r²SCAN predicts that C on Si's site next to F on C's site in 4H-SiC [P63mc] (4H polytype, charge +3, Cs symmetry, atom: the defect's C, with 3 C as neighbours) has an on-site force constant along the stiffest axis (all other atoms fixed) of 31.4 eV/Å², a middle eigenvalue of the on-site force-constant matrix with all other atoms held fixed of 30.6 eV/Å² and an on-site force constant along the softest direction (all other atoms fixed) of 22.3 eV/Å².